Calculated properties

At the PBEsol+U level, Cu$_2$MgMn$_3$O$_8$ in P4$_3$32 shows a strongest infrared line of 464 cm-1, a strongest infrared line's intensity of 1960 km/mol, a total infrared intensity of 9133 km/mol and a highest polar longitudinal frequency of 628 cm-1.

According to r²SCAN+rVV10 and r²SCAN, Sn$_5$O$_6$ in P2$_1$/c has a strongest infrared line of 445 cm-1, a strongest infrared line's intensity of 3373 km/mol, a total infrared intensity of 9977 km/mol and a highest polar longitudinal frequency of 678 cm-1.

At the r2SCAN meta-GGA level, ZnBeSe$_2$ in Cm shows a strongest infrared line of 416 cm-1, a strongest infrared line's intensity of 397 km/mol, a total infrared intensity of 1383 km/mol and a highest polar longitudinal frequency of 542 cm-1.

At the r²SCAN and HSE06 level, Y$_2$Cu(SO$_4$)$_2$(TeO$_3$)$_2$ in P$\bar{1}$ shows a strongest infrared line of 1188 cm-1, a strongest infrared line's intensity of 2336 km/mol, a total infrared intensity of 14964 km/mol and a highest polar longitudinal frequency of 1252 cm-1.

At the r²SCAN+U and HSE06 level, BiNi$_2$ScO$_6$ in R3 shows a strongest infrared line of 392 cm-1, a strongest infrared line's intensity of 1437 km/mol, a total infrared intensity of 7353 km/mol and a highest polar longitudinal frequency of 650 cm-1.

According to r²SCAN+U and HSE06, Sr3Fe2TeO9 in P-3m1 has a strongest infrared line of 651 cm-1, a strongest infrared line's intensity of 3074 km/mol, a total infrared intensity of 13437 km/mol and a highest polar longitudinal frequency of 788 cm-1.

According to r2SCAN meta-GGA, rhombohedral CdUO$_4$ has a strongest infrared line of 275 cm-1, a strongest infrared line's intensity of 2798 km/mol, a total infrared intensity of 6514 km/mol and a highest polar longitudinal frequency of 701 cm-1.

At the r2SCAN meta-GGA level, InZr$_2$(PO$_4$)$_3$ in R$\bar{3}$c shows a strongest infrared line of 999 cm-1, a strongest infrared line's intensity of 10626 km/mol, a total infrared intensity of 22460 km/mol and a highest polar longitudinal frequency of 1219 cm-1.

At the r²SCAN+U and HSE06 level, CaMnF$_5$ in C2/c shows a strongest infrared line of 602 cm-1, a strongest infrared line's intensity of 691 km/mol, a total infrared intensity of 2275 km/mol and a highest polar longitudinal frequency of 731 cm-1.

At the r2SCAN meta-GGA level, orthorhombic LiTiO(PO$_4$) shows a strongest infrared line of 1023 cm-1, a strongest infrared line's intensity of 1715 km/mol, a total infrared intensity of 9274 km/mol and a highest polar longitudinal frequency of 1187 cm-1.

At the r2SCAN meta-GGA level, BaBi$_2$F$_8$ in C2/m shows a strongest infrared line of 92 cm-1, a strongest infrared line's intensity of 780 km/mol, a total infrared intensity of 4137 km/mol and a highest polar longitudinal frequency of 431 cm-1.

According to r2SCAN meta-GGA, ScNbSi$_2$O$_8$ in I$\bar{4}$m2 has a strongest infrared line of 859 cm-1, a strongest infrared line's intensity of 5642 km/mol, a total infrared intensity of 14156 km/mol and a highest polar longitudinal frequency of 1115 cm-1.

According to r²SCAN+rVV10 and r²SCAN, Ba$_3$Sn$_2$O$_7$ in Cmmm has a strongest infrared line of 232 cm-1, a strongest infrared line's intensity of 1298 km/mol, a total infrared intensity of 8819 km/mol and a highest polar longitudinal frequency of 768 cm-1.

According to r2SCAN meta-GGA, NaNb3O8 in Ibam has a strongest infrared line of 521 cm-1, a strongest infrared line's intensity of 3627 km/mol, a total infrared intensity of 18537 km/mol and a highest polar longitudinal frequency of 863 cm-1.

According to r2SCAN meta-GGA, TmAl$_3$C$_3$ in P6$_3$/mmc has a strongest infrared line of 534 cm-1, a strongest infrared line's intensity of 5623 km/mol, a total infrared intensity of 13340 km/mol and a highest polar longitudinal frequency of 848 cm-1.

At the r2SCAN meta-GGA level, Ba$_2$In$_2$O$_5$ in C2/c shows a strongest infrared line of 238 cm-1, a strongest infrared line's intensity of 897 km/mol, a total infrared intensity of 6045 km/mol and a highest polar longitudinal frequency of 666 cm-1.

According to r2SCAN meta-GGA, CdZnS$_2$ in P3m1 has a strongest infrared line of 234 cm-1, a strongest infrared line's intensity of 554 km/mol, a total infrared intensity of 1099 km/mol and a highest polar longitudinal frequency of 340 cm-1.

According to r²SCAN+U and HSE06, MnCrO$_4$ in Cmcm has a strongest infrared line of 804 cm-1, a strongest infrared line's intensity of 1411 km/mol, a total infrared intensity of 3955 km/mol and a highest polar longitudinal frequency of 980 cm-1.

According to r²SCAN+U and HSE06, Ba$_2$MnB$_6$O$_{12}$ in R$\bar{3}$ has a strongest infrared line of 1413 cm-1, a strongest infrared line's intensity of 6858 km/mol, a total infrared intensity of 16857 km/mol and a highest polar longitudinal frequency of 1531 cm-1.

According to r2SCAN meta-GGA, SrTiSi3O9 in P-6c2 has a strongest infrared line of 918 cm-1, a strongest infrared line's intensity of 3782 km/mol, a total infrared intensity of 14262 km/mol and a highest polar longitudinal frequency of 1120 cm-1.

At the r2SCAN meta-GGA level, Ca$_3$Lu$_4$O$_9$ in R3 shows a strongest infrared line of 360 cm-1, a strongest infrared line's intensity of 3733 km/mol, a total infrared intensity of 12052 km/mol and a highest polar longitudinal frequency of 672 cm-1.

According to r²SCAN+U and HSE06, Cr(SO4)F in P-1 has a strongest infrared line of 1102 cm-1, a strongest infrared line's intensity of 1677 km/mol, a total infrared intensity of 6031 km/mol and a highest polar longitudinal frequency of 1261 cm-1.

At the r2SCAN meta-GGA level, ThB$_4$O$_8$ in C2/c shows a strongest infrared line of 914 cm-1, a strongest infrared line's intensity of 2674 km/mol, a total infrared intensity of 14120 km/mol and a highest polar longitudinal frequency of 1273 cm-1.

At the r2SCAN meta-GGA level, Na$_7$Al(CO$_3$)$_2$(HCO$_3$)$_2$F$_4$ in P$\bar{1}$ shows a strongest infrared line of 2653 cm-1, a strongest infrared line's intensity of 5434 km/mol, a total infrared intensity of 19575 km/mol and a highest polar longitudinal frequency of 2727 cm-1.

At the r2SCAN meta-GGA level, Sc$_2$O$_2$Se in P6$_3$/mmc shows a strongest infrared line of 391 cm-1, a strongest infrared line's intensity of 2832 km/mol, a total infrared intensity of 5119 km/mol and a highest polar longitudinal frequency of 626 cm-1.

According to r²SCAN+rVV10 and r²SCAN, CuC6N2H4SCl in Ima2 has a strongest infrared line of 1349 cm-1, a strongest infrared line's intensity of 167 km/mol, a total infrared intensity of 1040 km/mol and a highest polar longitudinal frequency of 3203 cm-1.

According to r²SCAN+rVV10 and r²SCAN, CsNdCdTe$_3$ in Cmcm has a strongest infrared line of 98 cm-1, a strongest infrared line's intensity of 303 km/mol, a total infrared intensity of 823 km/mol and a highest polar longitudinal frequency of 168 cm-1.

At the r²SCAN+U and HSE06 level, CuNi$_9$O$_{10}$ in P$\bar{1}$ shows a strongest infrared line of 389 cm-1, a strongest infrared line's intensity of 3387 km/mol, a total infrared intensity of 11201 km/mol and a highest polar longitudinal frequency of 604 cm-1.

According to r2SCAN meta-GGA, YAgOS in Pcca has a strongest infrared line of 374 cm-1, a strongest infrared line's intensity of 674 km/mol, a total infrared intensity of 2728 km/mol and a highest polar longitudinal frequency of 585 cm-1.

According to r²SCAN+U and HSE06, Na2MnCl4 in Pbam has a strongest infrared line of 158 cm-1, a strongest infrared line's intensity of 325 km/mol, a total infrared intensity of 1044 km/mol and a highest polar longitudinal frequency of 285 cm-1.

At the r2SCAN meta-GGA level, Nd2O3 in Ia-3 shows a strongest infrared line of 253 cm-1, a strongest infrared line's intensity of 1805 km/mol, a total infrared intensity of 4313 km/mol and a highest polar longitudinal frequency of 567 cm-1.

At the r²SCAN+U and HSE06 level, trirutile NiSb$_2$O$_6$ shows a strongest infrared line of 658 cm-1, a strongest infrared line's intensity of 1951 km/mol, a total infrared intensity of 6295 km/mol and a highest polar longitudinal frequency of 792 cm-1.